Q: What does SCAN give for orthorhombic PdNi2B [Cmcm, no. 63]?
A: The density of electronic states g(E) within roughly 0.2 eV on either side of the Fermi level is 0.602 states/eV per atom.

Q: What does r2SCAN give for cubic Cs2RbRhO6 [Fm-3m, no. 225] (+2% biaxial strain parallel to (001)) (remark: doubtful: the average over energy may be far from the value at the Fermi level itself, and can even change the other way)?
A: The density of electronic states g(E) within roughly 0.2 eV on either side of the Fermi level is 1.332 states/eV per atom.

Task: estimate the vdW-DF-cx result for tetragonal Ba2Au3Al4As [P-4m2, no. 115].
Answer: density of electronic states g(E) within roughly 0.2 eV on either side of the Fermi level 0.562 states/eV per atom

Task: estimate the PBEsol result for monoclinic Pd3Ni2 [C2/c, no. 15] (ISPIN = 1).
Answer: density of electronic states g(E) within roughly 0.2 eV on either side of the Fermi level 2.665 states/eV per atom and energy with respect to the ferromagnetically initialized state 90.02 meV per Ni atom

Task: estimate the WC result for Nb4Cr2IrRh [P4/mmm].
Answer: density of electronic states g(E) within roughly 0.2 eV on either side of the Fermi level 0.713 states/eV per atom

Task: estimate the r2SCAN+D3(BJ) result for Ag [Im-3m] (+1.2% uniaxial strain along [001]).
Answer: density of electronic states g(E) within roughly 0.2 eV on either side of the Fermi level 0.268 states/eV per atom, mean carrier speed at the Fermi energy 14.44 10⁵ m/s, strain energy Es -1.349 meV atom⁻¹ and uniaxial normal stress (compression negative) -1.286 GPa

Task: estimate the vdW-DF-cx result for Cu7Cd [Fm-3m] (+1.5% uniaxial strain along [001], other dimensions held).
Answer: density of electronic states g(E) within roughly 0.2 eV on either side of the Fermi level 0.316 states/eV per atom

Task: estimate the revTPSS result for tetragonal Zr4TaC5 [I4/m, no. 87].
Answer: density of electronic states g(E) within roughly 0.2 eV on either side of the Fermi level 0.203 states/eV per atom

Q: What does r2SCAN give for CaPdAuGa2 [I-4m2] (at 2.5 GPa)?
A: The density of electronic states g(E) within roughly 0.2 eV on either side of the Fermi level is 0.429 states/eV per atom.

Q: What does SG4 give for cubic Ir7Hg [Fm-3m, no. 225] (cell parameters taken from Ir7In) (remark: doubtful)?
A: The density of electronic states g(E) within roughly 0.2 eV on either side of the Fermi level is 1.027 states/eV per atom.

Q: What does PBEsol give for Ni2Al [I4/mmm]?
A: The density of electronic states g(E) within roughly 0.2 eV on either side of the Fermi level is 0.639 states/eV per atom, the mean carrier speed at the Fermi energy is 3.903 10⁵ m/s, the Hill shear modulus is 52.77 GPa, the Hill Young's modulus EH is 144.8 GPa, the C11 is 199.2 GPa and the C12 is 186.2 GPa.

Task: estimate the vdW-DF-C09 result for MgIrNiGa [F-43m].
Answer: density of electronic states g(E) within roughly 0.2 eV on either side of the Fermi level 0.445 states/eV per atom, mean carrier speed at the Fermi energy 5.042 10⁵ m/s, Hill shear modulus 50.01 GPa, Hill Young's modulus EH 136.8 GPa, C11 189.5 GPa and C12 162.8 GPa

Q: What does PBEsol give for hexagonal Mg3RuPd2Pb3 [P-62m, no. 189]?
A: The density of electronic states g(E) within roughly 0.2 eV on either side of the Fermi level is 0.477 states/eV per atom.

Q: What does PBEsol give for rhombohedral Sc4IrNi2Zn [R-3m, no. 166] (-1.5% uniaxial deformation along [1-100])?
A: The density of electronic states g(E) within roughly 0.2 eV on either side of the Fermi level is 0.619 states/eV per atom, the strain energy Es is 1.683 meV atom⁻¹ and the uniaxial normal stress (compression negative) is -2.171 GPa.

Task: estimate the SCAN+rVV10 result for monoclinic MoAs2 [C2/m, no. 12] (+2.4% biaxial strain parallel to (001)).
Answer: density of electronic states g(E) within roughly 0.2 eV on either side of the Fermi level 0.400 states/eV per atom

Q: What does HSE12s give for tetragonal BeNi2Si [P4/mmm, no. 123]?
A: The density of electronic states g(E) within roughly 0.2 eV on either side of the Fermi level is 0.284 states/eV per atom, the mean carrier speed at the Fermi energy is 9.130 10⁵ m/s, the Hill shear modulus is 73.14 GPa, the Hill Young's modulus EH is 195.8 GPa, the C11 is 238.3 GPa and the C12 is 189.5 GPa.